Simulation summary

Formula	Theory	Density [g/cm³]	Energy above the convex hull of competing phases [meV per atom]	Cohesive energy per atom [eV per atom]	Total density of states (TDOS) at E_F [per eV per atom]
Co2P-type FeMnP	r²SCAN	6.78	36	4.26	0.19